[transition-state theory on optB88-vdW//r2SCAN+rVV10] clean W(110) surface, reaction Hf(NMe2)4 → C8H23HfN4* + H* (by C-H scission; Hf(NMe2)4 = tetrakis(dimethylamido)hafnium) at a full inhibitor layer of HCOOH (bound by HCOOH → CHO2* + ½ H2; 7.4 per nm²), less one molecule per cell,, in-plane cell area 1.48 nm², pressure of the gas 10 Pa (remark: not checked against measurements; with estimated vibrations): Arrhenius activation energy of the surface reaction starting from the adsorbed state at 250 °C = 0.94 eV, log10 of the first-order rate constant for reaction of the adsorbed species, in s⁻¹, at 250 °C = -0.5, log10 of the back-reaction rate constant in s⁻¹ at 250 °C = 10.3, log10 of the reactive uptake coefficient at 250 °C = -10.6
[LDA on r2SCAN+rVV10 geometries] a free-standing (-111) film of 6 cation layers cut from monoclinic (P21/c) HfO2, bare, doped with 2 Gd for Hf and 1 O vacancy per 44 Å² cell, dopants in the outermost cation layer (remark: the same calculation in r2SCAN+rVV10 missed its lab check): ΔE_seg with respect to the film centre (negative favours segregation) = -1.215 eV per Gd
[transition-state theory on rev-vdW-DF2//r2SCAN+rVV10] clean Mo(110) surface, reaction InMe3 → InMe2* + Me* (InMe3 = trimethylindium) at a full inhibitor layer of (dimethylamino)trimethylsilane (bound by SiMe3(NMe2) → SiC5H14N* + ½ H2; 2.0 per nm²), less one molecule per cell,, in-plane cell area 1.54 nm², pressure of the gas 10 Pa (remark: not checked against measurements; an upper limit; other bonds change too; with estimated vibrations): log10 of the site-normalized net reaction rate in s⁻¹ at 150 °C, with competing channels neglected = 4.3, log10 of the site-normalized net reaction rate in s⁻¹ at 250 °C, with competing channels neglected = 4.3, log10 of the site-normalized net reaction rate in s⁻¹ at 350 °C, with competing channels neglected = 4.2
[ωB97X-D3(BJ)] gaseous Nb(NtBu)Br2, name: dibromo(tert-butylimido)niobium: Hirshfeld charge of the niobium atom = 0.61 e, Hirshfeld charge on the NtBu ligand = -0.17 e, Hirshfeld charge q(Br) per atom = -0.22 e, Hirshfeld spin on Nb = 1.00, net spin on the NC(CH₃)₃ ligand by Hirshfeld partitioning = -0.03, integrated spin density on each Br atom (Hirshfeld partitioning) = 0.01
[harmonic transition-state theory on r2SCAN+rVV10//rev-vdW-DF2] bond-breaking step CH3CH2OH* → CH3CHOH* + H* on chlorine-precovered rhodium (111), 6.0 Cl nm⁻², supercell area of 1.01 nm² (remark: the same calculation in rev-vdW-DF2 missed its lab check on clean surfaces' barriers; the slab's lower magnetic state isn't used): lg(k_fwd/s⁻¹) at 200 °C = 5.0, lg(k_fwd/s⁻¹) at 300 °C = 6.2, lg(k_fwd/s⁻¹) at 400 °C = 7.1, log10 kb (s⁻¹ per site, unit coverages) at 300 °C = 8.4
[ωB97M-V/C-PCM//B3LYP-D4] cleavage of the Sn–O bond by the oxygen atom of NH2OH in a Sn(OH)3-OSn(OH)3 cluster representing SnO2 in water, 3 additional explicit waters, etchant concentration 1 mol/L, via initial coordination of the entering group to the metal (remark: this method missed its lab check; no saddle was found, so a constrained structure stands in for it; includes the metal's uptake of water; the metal may hold too few waters; forms with a further bridge, which can be much lower, were left out): ΔG(TS4) vs. separated reactants (Sn–O cleavage, 25 °C) = -54.4 kJ/mol
[ωB97M(2)//PBE0-D3(BJ)] gas-phase reaction V(NEt2)4 + NH3 → V(NH2)(NEt2)3 + HNEt2 (remark: not checked against measurements; the barrier from the reactants' complex may be much higher): ΔH^‡ at 298 K for one step, referenced to isolated reactants = 69.1 kJ/mol
[PBEsol ΔSCF on r2SCAN+rVV10 geometries] Si(100)-(2×1), with one H on each dimer atom, S atom (in F4S, which has no bond to the surface; bonded to 4 F) of reacted SF6 (split into F4S (with no bond to the surface) and 2 × F (on Si)), coverage 0.85 per nm² (remark: not checked against measurements; other products may be lower; less sure, as electrons probably drifted into a level that the hole pulls down; a charge-transfer final state, so the main line may lie higher): S 2p3/2 XPS peak shift in binding energy, referenced to S with 6 bonded F neighbours in SF6 vapour = -5.88 eV
[LC-ωPBE-D3(BJ)/SMD//B3LYP-D4] the aqueous cleavage of the Si-N bond of Si(CH2SiH3)(OH)2-NHSiH3 (a cluster model of SiCN) by water, 3 further explicit waters, in pure water, direct path with no adduct (remark: this method missed its lab check; ωB97M-V's Si-N barriers are far below those from measured etch rates): maximum Gibbs energy rise from the reactants or any minimum to a later transition state at 25 °C = 95.5 kJ/mol, log10(k_Eyring/s⁻¹) per bond at 25 °C in pure water = -3.9
[rev-vdW-DF2] hydroxylated α-Al2O3(0001), with 15.3 bridging OH per nm², band of the umbrella of CH3 bonded to N (2 modes per cell) at the reacting site after the step O-H* + SiMe2(NMe2)2 → O-SiMe2(NMe2)* + HNMe2, 1.4 nm² cell (remark: such values missed their lab check in r2SCAN+rVV10; the product may have lower forms): harmonic vibrational frequency (intensity-weighted average) = 1395 cm⁻¹
[CCSD(T)//ωB97X-D3(BJ)] gas-phase dissociative electron attachment e⁻ + Te(NMe2)(OH) → Te(NMe2)⁻ + OH (remark: not checked against measurements): 0 K thermochemical threshold energy = 1.12 eV
[rev-vdW-DF2] SiBr2I adsorbed on Si-terminated ZrSi2(021) (axes c < a < b): shortest Si-Si bond length at the adsorbate/surface interface = 2.30 Å, shortest Br–Zr bond length between adsorbate and surface = 3.13 Å, shortest I–Si bond length between adsorbate and surface = 2.74 Å, shortest I–Zr bond length between adsorbate and surface = 3.08 Å, d_max(Br-Si) within the adsorbate = 2.31 Å, silicon–iodine bond length in the adsorbate = 2.84 Å